DFT results

RPBE gives Bi diffusion along the Σ11 (113)[1-10] symmetric tilt grain boundary in fcc Rh (remark: the same calculation in r2SCAN missed its lab check) a segregation energy from its most stable site in bulk Rh (negative if bound) of -0.48 eV.